Calculations on CuLiO2 [Cmcm] with PBEsol yield a ΔE_f of -1.1 eV per atom. Calculations on akimotoite (MgSiO3) [R-3] (-2% biaxial strain in the (0001) plane) with PBEsol yield a strain energy per atom of 12.39 meV per atom and an average in-plane stress (tensile positive) of -11.38 GPa. With PBE, we obtain for δ-NW [P-6m2] (+3% biaxial strain in the (0001) plane) a mean density of states in a window of roughly ±0.2 eV centred on E_F of 0.524 states/eV per atom, an average Fermi velocity of 6.748 10⁵ m/s, a strain energy per atom of 33.34 meV per atom and an average in-plane stress (tensile positive) of 17.32 GPa. With PBEsol, we obtain for orthorhombic Br3CsPb (+2% uniaxial strain along [100]) (remark: doubtful: the result may have an error that comes from the set-up or the analysis) an electron effective mass m* of 0.67 m_e. Calculations on GaVS4 [Cmmm] (at 12 GPa) with MACE-MPA-0 (machine-learned potential) yield a mean atomic volume of 17 Å³ per atom. Calculations on AlCr4CuS8 [F-43m] with PBE yield a mean atomic volume of 18 Å³ per atom. With GW (G0W0@PBE), we obtain for S4SnTi [P3m1] a calculated minimum direct band gap of 1.605 eV. Calculations on B2 YZn [Pm-3m] with WC (remark: without LO-TO splitting) yield a highest-frequency Γ mode without LO–TO splitting of 148 1/cm. With mBJ, we obtain for HfO8TiZr2 [Cmmm] (-1% biaxial strain in the (001) plane) a calculated band gap of 3.5 eV. Calculations on Lu2Se3 [R-3c] with TPSS (remark: doubtful: the result may have an error that comes from the set-up or the analysis) yield a mean atomic volume of 25 Å³ per atom. With r2SCAN, we obtain for GaIn2Sb3 [Imm2] a Debye temperature Θ_D from the average sound velocity of 220.5 K. Calculations on Mg2O6TiZr [P4/mmm] with PBE yield a lowest zone-centre optic mode frequency (negative when imaginary) of -301.8 1/cm. Calculations on C2HgPbTi4 [P-6m2] (-0.5% biaxial strain in the (11-20) plane) with r²SCAN+rVV10 yield a mean density of states in a window of roughly ±0.2 eV centred on E_F of 0.350 states/eV per atom. With PBEsol, we obtain for Ni4PdZr [F-43m] a mean density of states in a window of roughly ±0.2 eV centred on E_F of 1.042 states/eV per atom. Calculations on ScYSi2O7 [C2] with LDA yield a direction-averaged hole mass m_h (harmonic mean) of 2.304 m_e. Calculations on Al5In3P8 [P3m1] with r2SCAN yield a mean atomic volume of 22 Å³ per atom. Calculations on Co2RuSi [Fm-3m] with LDA (remark: doubtful) yield a magnetization M of 0.8 μ_B/atom. With PBE, we obtain for MgPd3 [Cmmm] a mean atomic volume of 16 Å³ per atom. Calculations on FeCoPtNi [Pmmm] with PBEsol yield a mean atomic volume of 12 Å³ per atom. With PBEsol, we obtain for Mg2SnGeN4 [Pc] (+2% uniaxial strain along [001]) a mean atomic volume of 13 Å³ per atom. Calculations on CdMgSSe [P3m1] (+3.6% uniaxial strain along [11-20]) with PBE0@PBE yield a calculated band gap of 3.2 eV. Calculations on Hf2O10Zr3 [I4/mmm] (-1.5% biaxial strain in the (001) plane) with r2SCAN yield a direction-averaged hole mass m_h (harmonic mean) of 0.742 m_e. Calculations on antiperovskite AlCMn3 (on the lattice of Mn3ZnC) with PBE (remark: doubtful) yield a mean density of states in a window of roughly ±0.2 eV centred on E_F of 0.912 states/eV per atom. With vdW-DF-C09, we obtain for O8VW3 [Cmmm] (remark: doubtful) a mean density of states in a window of roughly ±0.4 eV centred on E_F of 0.442 states/eV per atom.